DFT results

According to PBEsol ΔSCF on r2SCAN+rVV10 geometries, a surface Al atom (bonded to 3 O, and to C and Zn of the adsorbate; 0.3 Å above the adsorbate-free surface's top heavy atom) beside intact adsorbed ZnEt2 on clean α-Al2O3(0001) surface (coverage 0.73 per nm²) (remark: its lab check passed, but had no case like this; its calibration, in a metal, may not carry over; at best metastable, as a reacted form is lower) has an Al 2p3/2 binding energy (referenced to the vacuum level of the adsorbate-free surface, calibrated to one measured line) of 78.68 eV.